Computed values

PBE0-D3(BJ)//ωB97X-D3(BJ) predicts that the ionizing collision of an electron with a free CHF₂Cl molecule producing CHF₂ + Cl⁺ + 2e has a thermochemical threshold energy at 0 K of 16.58 eV.

ωB97M-V//ωB97X-D3(BJ) predicts that the ionizing collision of an electron with a free IrF₄ molecule producing IrF₃ + F⁺ + 2e (remark: not checked against measurements) has a thermochemical threshold energy at 0 K of 21.19 eV.

ωB97M-V//ωB97X-D3(BJ) predicts that the gas-phase dissociative electron attachment e⁻ + InMe(CF3) → InMe + CF3⁻ (remark: not checked against measurements) has a thermochemical threshold energy at 0 K of -0.58 eV.

r²SCAN-D4//ωB97X-D3(BJ) gives the gas-phase dissociative electron attachment e⁻ + Cu(acac)(SMe2) → Cu(SMe2) + acac⁻ (acac: acetylacetonato) (remark: not checked against measurements) a thermochemical threshold energy at 0 K of 1.54 eV.

PBE0-D3(BJ)//ωB97X-D3(BJ) gives the formation of the N₂⁺/Ru(CO)₃⁻ ion pair in electron collisions with free Ru(CO)₃(N₂) molecules (remark: not checked against measurements) a thermochemical threshold energy at 0 K of 14.85 eV.

CCSD(T)//ωB97X-D3(BJ) gives the gas-phase dissociative electron attachment e⁻ + MeOCH2CH2OMe → CH3OCHCH2OCH3 + H⁻ (parent molecule: 1,2-dimethoxyethane) (remark: not checked against measurements) a thermochemical threshold energy at 0 K of 3.30 eV.

B2GP-PLYP-D3(BJ)//ωB97X-D3(BJ) gives the ionizing collision of an electron with a free HfH₄ molecule producing HfH₃ + H⁺ + 2e (remark: not checked against measurements) a thermochemical threshold energy at 0 K of 16.89 eV.

CCSD(T)//ωB97X-D3(BJ) predicts that the gas-phase dissociative electron attachment e⁻ + InMeI → InMe + I⁻ (remark: not checked against measurements) has a thermochemical threshold energy at 0 K of -1.39 eV.